Calculated properties

Crystal; Symmetry; measured; Method; Shear modulus of elasticity [GPa]; Young's modulus of elasticity [GPa]
TaVO4; I41md; -; r2SCAN+U; 105; 274
AsTe3; R-3m; -; r2SCAN+rVV10; 12; 34
AcAl4; Imma; -; r²SCAN; 41; 101
Zn2AlSbSe2; Imm2; -; r²SCAN; 30; 77
SrLuGa3S7; P31c; -; r2SCAN+rVV10; 26; 67
Mn2Al3Si; C2; -; r²SCAN; 73; 179
NiBe; Cmcm; NiBe (B2, Pm-3m): Young's modulus 186 GPa; r²SCAN; 76; 200
Cs3SnPo3; C2/m; -; r2SCAN+rVV10; 6; 16
Gd16NbSi7O40; P1; -; r²SCAN; 57; 150
YCd2AsSe2; P-3m1; -; r2SCAN+rVV10; 17; 46
gadolinium(III) arsenate; P21/c; -; r²SCAN; 54; 141
Zr4Mn3Fe3Ni2; P-6m2; -; r²SCAN; 75; 185
CeBiHf6Si8O32; Cm; -; r²SCAN; 97; 253
ScGeSb; P4/nmm; -; r²SCAN; 57; 138
W7Tc5Zn2Si22; Cmmm; -; r²SCAN; 186; 438
ordered Ga0.5Al0.5Te; P63mc; -; r2SCAN+rVV10; 16; 41